{"compound": "SiBr₂Cl₄", "space_group": "C2", "system": "gap: HSE06, wavelength: 366, thickness: 500", "method": "r2SCAN+rVV10 with independent particles and HSE06's gap, at 366 nm", "n(366 nm)": 1.59, "refractive-index anisotropy at 366 nm": 0.266}